Calculated properties

Within HSE06 hybrid DFT, Tc on Ga's site in InGaZnO4 (P2/m) (Ga and Zn ordered in rows, charge 0, spin 2, about Cs symmetry, nucleus: Zn with 4 O at 1.97 to 2.03 Å, 3.14 Å from the atom with the most spin, mean of 2 alike) (remark: the isotropic part lacks core polarization) is found to have a ⁶⁷Zn isotropic hyperfine interaction A_iso of 2.52 MHz and a Zn-67 anisotropic HFCC A_dip (A∥ = A_iso + 2A_dip) of 0.16 MHz.
An O atom (bonded to C, and to Zn of the surface) of intact adsorbed HCOOH on clean wurtzite ZnO(10-10) (adsorbate coverage of 0.75 per nm²) was studied in r2SCAN+rVV10 (remark: at best metastable, as a reacted form is lower), where its O-C bond distance equals 1.31 Å, its adsorbate–surface O–Zn bond length equals 1.97 Å and its z coordinate relative to the highest non-hydrogen atom of the slab without adsorbate equals 1.4 Å.
The Mg-Cu pair (Mg_Al–Cu_i) in α-Al2O3 (charge 0, atom: Cu with 6 O at 2.08 Å, 1 Mg at 2.15 Å and 1 Al at 2.19 Å, part of the defect) was studied in HSE06 ΔSCF on r2SCAN geometries (remark: such values missed their lab check, which had only other elements), where its Cu 2p BE shift referenced to the copper-on-aluminum defect with charge -2 equals 2.30 eV.
Within ωB97M-V/C-PCM//B3LYP-D4, the H3PO4-promoted hydrolytic cleavage of the SiF2-NH bond (Si–N) in cyclic SiF2NH(SiH2NH)3 (a cluster model for silicon nitride) in water (explicit solvation by 3 further H2O, 1 mol dm⁻³ etchant, by an associative mechanism) (remark: this method missed its lab check) is found to have a Gibbs energy ΔG at 25 °C of the third intermediate (an adduct) referenced to infinitely separated reactants of 24.3 kJ/mol, a ΔG(TS4) vs. separated reactants (H transfer, 25 °C) of 33.9 kJ/mol, a G(INT4, adduct) − G(separated reactants) at 25 °C of -7.5 kJ/mol, a ΔG of the fifth intermediate (adduct) vs. separated reactants at 25 °C of -39.9 kJ/mol, a free-energy change for forming the sixth intermediate (adduct) from the separated reactants at 25 °C of 21.3 kJ/mol and a G(TS7) − G(separated reactants), Si–O breaks, 25 °C of 53.1 kJ/mol.
Within RPBE//rev-vdW-DF2, Si2H6/iPr-amd-covered CoSi2(111) (Si-terminated, 1.3 iPr-amd/nm²) (1.49 nm² cell, iPr-amd: N,N'-diisopropylacetamidinate) (remark: the same calculation in rev-vdW-DF2 missed its lab check on clean surfaces) is found to have an adsorption energy, with more negative values meaning stronger binding of 0.17 eV.
Within r2SCAN meta-GGA, the F-for-O substitution in amorphous Ga-Zn oxide with 1 Ga to every 2 Zn (O site, first coordination shell in the undefected structure: 2 Ga (1.83, 1.85 Å) + 1 Zn (1.99 Å)) (remark: a learned potential made the glass; not checked against measurements; one site in one model; includes a lasting rearrangement of the glass) is found to have a Fermi level, counted upwards from the conduction band minimum, at which the ion takes two electrons and parts into a neutral O vacancy and a distant ion (charge +1) of 0.58 eV.
the reaction MoOI2* → MoOI* + I* on Mo/Si-terminated tetragonal MoSi2(110) was studied in r2SCAN+rVV10//rev-vdW-DF2 (remark: the same calculation in rev-vdW-DF2 missed its lab check; the saddle has no imaginary mode on a rigid slab), where its ETS − EIS, with the adsorbed reactant as initial state equals 0.51 eV.
the gas-phase dissociation Hf(SiCl3)(NMe2)3⁺ (rearranged) → Hf(SiCl3)(NMe2)2⁺ (rearranged) + NMe2 was studied in ωB97M-V//ωB97X-D3(BJ) (remark: not checked against measurements), where its energy change on dissociation at 0 K equals 2.11 eV.
gaseous GaCl2(OiPr) (name: dichloro(isopropoxo)gallium) was studied in G0W0@ωB97X-D3(BJ)//ωB97X-D3(BJ), where its binding energy of occupied level 1 counted down from the HOMO, degenerate levels counted once equals 10.8 eV.
Within PBEsol on rescaled r2SCAN geometries, boron trapped by the aluminum vacancy in titanium aluminum nitride TiAlN2 (I41/amd, no. 141) (3-fold N-coordinated B, single Ti-on-Al antisite, vacancy formation counted, reference B2H6 minus H2 for B, pure Al for the removed atom) (remark: not checked against measurements) is found to have a solution energy E_sol excluding zero-point energy of 2.57 eV and an impurity solution energy after r2SCAN zero-point correction of 2.28 eV.
Within HSE06 ΔSCF on r2SCAN+rVV10 geometries, a surface O atom (bonded to 2 Hf, and to Si of the adsorbate; 0.1 Å above the adsorbate-free surface's top heavy atom) beside reacted SiMe3F (split into C3H9Si (on O) and F (on Hf)) on pristine monoclinic HfO2(-111) (adsorbate coverage of 0.76 per nm²) (remark: its lab check passed, but had no case like this; other products may be lower) is found to have an EB(O 1s) (adsorbate-free surface E_vac = 0, calibrated to one experimental line) of 536.29 eV and an EB(O 1s) − EB(substrate O 1s) of 0.81 eV.
Within r2SCAN ΔSCF on r2SCAN+rVV10 geometries, a C atom (in C2H5; bonded to 3 H and C) of the adsorbed product of the step ZnEt2 → ZnEt* + Et* on bare Cu(110) (coverage 0.93 per nm²) (remark: not checked against measurements; the product may have lower forms) is found to have a C 1s CLS (reference: C bonded to 3 H and C in gas-phase Et2Zn, work function φ of the adsorbate-free surface added) of -1.71 eV, an initial-state part of the C 1s shift (relative to C bonded to 3 H and C in gaseous ZnEt2, after adding the adsorbate-free surface's work function) of 0.58 eV and a final-state (screening) part of the C 1s shift (relative to C bonded to 3 H and C in gaseous ZnEt2, after adding the adsorbate-free surface's work function) of -2.29 eV.
Within r2SCAN ΔSCF, the Al-C pair (Al_Si–C_i) in 4H-SiC (4H polytype, charge +3, on the Si site with 4 C at 1.88 to 1.89 Å, atom: Al with 5 C at 1.87 to 2.13 Å and 2 Si at 2.49 Å, part of the defect) (remark: such values missed their lab check, which had only other elements) is found to have an Al 2p BE shift referenced to the aluminum-on-silicon defect with charge -1 of 2.88 eV, an initial-state term of ΔEB(Al 2p) (reference: Al on the Si site, defect charge -1) of 2.91 eV and a final-state contribution to the Al 2p core-level shift relative to Al on the Si site in charge state -1 of -0.03 eV.
a BaTiO3–BaZrO3 perovskite superlattice with (110) orientation (3 and 1 cation planes in turn, stress-free, space group Pmm2) was studied in r2SCAN+rVV10 (remark: not checked against measurements), where its mean Ba–X distance (X = bonded atom) equals 2.863 Å, its minimum bond length around Ba equals 2.776 Å, its effective number of nearest neighbors around Ba equals 11.8, its maximum displacement of barium atoms from their ideal sites equals 0.12 Å, its mean Ti–X distance (X = bonded atom) equals 1.947 Å and its minimum bond length around Ti equals 1.814 Å.
Within r2SCAN meta-GGA, Pd on Os's site in OsAl (Pm-3m) is found to have a Bader charge on Pd of -1.41 e, a Pd magnetic moment of 0 Bohr magnetons, an Ω_rel of 0.9 Å3, a closest Pd-Al contact of 2.63 Å and a closest Pd-Os contact of 3.00 Å.
Within LDA on PBEsol geometries, nitrogen atoms inserted at random interstitial positions in intermetallic Al3Zr (I4/mmm, no. 139) (tetragonal D0_23, ratio of defects to lattice sites 5.8:100) (remark: the interstitials may not be on their most stable site) is found to have a g(EF), electronic density of states per atom at the Fermi level of 0.27 states/(eV atom).